Simulation summary

bare amorphous Al2O3, C atom (in C2H5S; bonded to 2 H, C and S) of reacted EtSH (split into C2H5S (on Al) and H (on O)), coverage 0.90 per nm²
functional: r²SCAN+rVV10
remark: one small patch, and a learned potential made the glass; other products may be lower
bond length C-H: 1.09 Å
bond length C-C: 1.52 Å
bond length C-S: 1.84 Å
height above the adsorbate-free surface's top heavy atom: 2.3 Å

rutile SnO2 (space group P42/mnm), N on O's site next to Zn on Sn's site, charge +2, spin 1/2, about C1 symmetry, nucleus: Sn with 6 O at 2.03 to 2.21 Å, 3.06 Å from the atom with the most spin
functional: PBEsol on HSE06 geometries
remark: the isotropic part lacks core polarization
isotropic ¹¹⁹Sn hyperfine coupling a: -424 MHz
axial ¹¹⁹Sn hyperfine coupling b (A∥ = a + 2b): -14.5 MHz

amorphous Ga-Zn oxide (Ga:Zn = 2:1), H atom (neighbours Ga at 1.69 Å (which has 2 O), Zn at 1.83 Å (4 O); nearest O at 2.58 and 2.77 Å) at an O vacancy holding one H (charge 0; as H on metal; the missing O was bonded to 2 Ga and 1 Zn; nearest metals Zn at 1.7 Å, Ga at 2.1 Å, Ga at 2.5 Å, Ga at 3.0 Å and Ga at 3.2 Å)
functional: r2SCAN
remark: a learned potential made the glass; it may ionize in a larger cell; this form is never the stable one in HSE06
net s spin on the atom (in its PAW sphere): 0.027 electrons

germanium-doped cubic BN (space group F-43m), 6.25% N-site substitution, 5.3×10²¹ cm⁻³, periodic array of neutral dopants, at the undoped r2SCAN lattice, site symmetry -43m, no spin-orbit coupling
functional: TASK on r²SCAN geometries
remark: not checked against measurements; another form is close in energy, and other methods may prefer it; its carriers are neither clearly free nor bound
shift on doping of the lowest level into which the conduction band edge splits (minority spin): -0.148 eV
spectral weight of the lowest level into which the conduction band edge splits (minority spin): 29 %
shift on doping of the second-lowest level into which the conduction band edge splits (minority spin): 0.240 eV
spectral weight of the second-lowest level into which the conduction band edge splits (minority spin): 64 %